Simulation summary

formula & symmetry & system & theory & remark & result \\
\hline
monoclinic ordered Zr$_{0.75}$Ti$_{0.25}$C(31-1) slab & C2/m & - & BEEF-vdW, on RPBE's structures & - & adsorption energy of H by BEEF-vdW -0.52 eV; adsorption energy of N by BEEF-vdW -0.55 eV; adsorption energy of H less that of N by BEEF-vdW 0.02 eV \\
tetragonal GaPd$_2$Mg(110) slab & P4/mmm & - & BEEF-vdW, on RPBE's structures & - & adsorption energy of H by BEEF-vdW -0.26 eV; adsorption energy of CO by BEEF-vdW -0.78 eV; adsorption energy of H less that of CO by BEEF-vdW 0.52 eV \\
cubic Au$_6$PdMg(111) slab & Fm-3m & slab: large & BEEF-vdW, on RPBE's structures & - & adsorption energy of H by BEEF-vdW 0.26 eV; adsorption energy of CO by BEEF-vdW -0.89 eV; adsorption energy of H less that of CO by BEEF-vdW 1.15 eV \\
triclinic Ge$_{34}$Sb$_5$(001) slab & P-1 & - & BEEF-vdW, on RPBE's structures & relaxed again to a volume 9% larger than its try's & adsorption energy of H by BEEF-vdW -0.13 eV; adsorption energy of OH by BEEF-vdW -0.30 eV; adsorption energy of H less that of OH by BEEF-vdW 0.17 eV \\
orthorhombic BiTi$_2$N(001) slab & Pmmn & slab: large & BEEF-vdW, on RPBE's structures & - & adsorption energy of H by BEEF-vdW 0.57 eV \\
ε-NiIn & P6/mmm & (0001) surface, slab: large & BEEF-vdW, on RPBE's structures & - & adsorption energy of H by BEEF-vdW -0.61 eV; adsorption energy of S by BEEF-vdW -1.86 eV; adsorption energy of H less that of S by BEEF-vdW 1.25 eV \\
tetragonal Cu$_3$SbTe$_4$(102) slab & I-42m & slab: large & BEEF-vdW, on RPBE's structures & - & adsorption energy of H by BEEF-vdW 0.06 eV; adsorption energy of CO by BEEF-vdW -0.59 eV; adsorption energy of H less that of CO by BEEF-vdW 0.65 eV \\
tetragonal Co$_2$CaP$_2$(001) slab & I4/mmm & - & BEEF-vdW, on RPBE's structures & - & adsorption energy of H by BEEF-vdW -0.05 eV; adsorption energy of N by BEEF-vdW -0.93 eV; adsorption energy of H less that of N by BEEF-vdW 0.89 eV \\
HfTaC2 & R-3m & (10-14) surface, slab: large & BEEF-vdW, on RPBE's structures & - & adsorption energy of H by BEEF-vdW 0.15 eV \\
U4CN3 & R-3m & (01-18) surface, slab: large & BEEF-vdW, on RPBE's structures & - & adsorption energy of H by BEEF-vdW -0.25 eV \\
trigonal ReNi$_3$Te$_8$(0001) slab & P-3m1 & slab: large & BEEF-vdW, on RPBE's structures & - & adsorption energy of H by BEEF-vdW 0.09 eV; adsorption energy of S by BEEF-vdW 0.10 eV; adsorption energy of H less that of S by BEEF-vdW 0.00 eV \\
monoclinic W$_3$Ti$_2$SbAs$_9$(001) slab & C2/m & slab: large & BEEF-vdW, on RPBE's structures & - & adsorption energy of H by BEEF-vdW 0.25 eV; adsorption energy of CO by BEEF-vdW -0.74 eV; adsorption energy of H less that of CO by BEEF-vdW 1.00 eV \\
tetragonal MoNbC(001) slab & P4/nmm & slab: large & BEEF-vdW, on RPBE's structures & - & adsorption energy of H by BEEF-vdW -0.05 eV; adsorption energy of S by BEEF-vdW -0.88 eV; adsorption energy of H less that of S by BEEF-vdW 0.83 eV \\
rhombohedral TaScC$_2$(10-14) slab & R-3m & slab: large & BEEF-vdW, on RPBE's structures & - & adsorption energy of H by BEEF-vdW -0.61 eV \\
orthorhombic NiTiSi(101) slab & Pnma & slab: large & BEEF-vdW, on RPBE's structures & - & adsorption energy of H by BEEF-vdW -0.77 eV \\
orthorhombic TaGaYBaN$_3$(010) slab & Cmcm & - & BEEF-vdW, on RPBE's structures & - & adsorption energy of H by BEEF-vdW 0.44 eV; adsorption energy of O by BEEF-vdW 0.87 eV; adsorption energy of H less that of O by BEEF-vdW -0.43 eV \\
tetragonal Fe2B & I4/mcm & (211) surface, slab: large & BEEF-vdW, on RPBE's structures & - & adsorption energy of H by BEEF-vdW -0.52 eV \\
monoclinic AlPt$_4$Ge$_2$Si(100) slab & P2$_1$ & slab: large & BEEF-vdW, on RPBE's structures & - & adsorption energy of H by BEEF-vdW -0.09 eV; adsorption energy of CO by BEEF-vdW -0.47 eV; adsorption energy of H less that of CO by BEEF-vdW 0.38 eV \\
orthorhombic InAu$_2$Sc(112) slab & Cmcm & slab: large & BEEF-vdW, on RPBE's structures & - & adsorption energy of H by BEEF-vdW 0.01 eV; adsorption energy of S by BEEF-vdW -1.56 eV; adsorption energy of H less that of S by BEEF-vdW 1.58 eV \\
1T-tantalum carbosulfide(0001) slab & - & slab: large & BEEF-vdW, on RPBE's structures & - & adsorption energy of H by BEEF-vdW 1.03 eV \\
tetragonal Al$_5$Ti$_2$Ge(112) slab & P-4m2 & slab: large & BEEF-vdW, on RPBE's structures & - & adsorption energy of H by BEEF-vdW -0.43 eV; adsorption energy of N by BEEF-vdW -1.62 eV; adsorption energy of H less that of N by BEEF-vdW 1.19 eV \\
CaAgTlIn & Pmma & (001) surface & BEEF-vdW, on RPBE's structures & relaxed again to a volume 9% larger than its try's & adsorption energy of H by BEEF-vdW 0.40 eV; adsorption energy of CO by BEEF-vdW -0.58 eV; adsorption energy of H less that of CO by BEEF-vdW 0.98 eV \\
monoclinic WTiAs$_4$(001) slab & C2/m & slab: large & BEEF-vdW, on RPBE's structures & - & adsorption energy of H by BEEF-vdW 0.22 eV; adsorption energy of CO by BEEF-vdW -0.74 eV; adsorption energy of H less that of CO by BEEF-vdW 0.96 eV \\
orthorhombic PbIn$_2$Ti$_3$(001) slab & Pmma & slab: large & BEEF-vdW, on RPBE's structures & - & adsorption energy of H by BEEF-vdW 0.05 eV; adsorption energy of N by BEEF-vdW -1.21 eV; adsorption energy of H less that of N by BEEF-vdW 1.25 eV \\